Simulation summary

At the rev-vdW-DF2 level, adsorbed PtF on Pt(111) shows a shortest bond from adsorbate Pt to surface Pt of 2.56 angstrom and a d_Pt–F of the adsorbed species of 1.90 angstrom.
According to RPBE, migration of Sb atoms through the bulk rhodium lattice (remark: the same calculation in r2SCAN missed its lab check) has an activation energy for diffusion (including any defect formation energy) of 3.11 eV.
According to harmonic transition-state theory on r2SCAN+rVV10//rev-vdW-DF2, the reaction MoO2Br2* → MoO2Br* + Br* on Si-terminated Mo3Si(110) precovered with 17.7 Mo per nm² (1.35 nm² cell) (remark: the same calculation in rev-vdW-DF2 missed its lab check on clean surfaces' barriers; it may split as it lands; may be too fast, as any rise to the separated fragments isn't counted) has a 200 °C forward rate constant, log10(k/s⁻¹) of 11.8, a 300 °C forward rate constant, log10(k/s⁻¹) of 11.9 and a 400 °C forward rate constant, log10(k/s⁻¹) of 12.0.
According to HSE06 hybrid DFT, S on Ge's site next to Sn on Ge's site in diamond-cubic Ge (Fd-3m) (net spin 1 μB at charge +1 and 0 μB at charge 0) (remark: it has rearranged away from the named sites; from an extrapolated curve; such values missed their lab check) has a relaxation energy in charge state +1, from the equilibrium geometry of charge state 0 of 0.68 eV.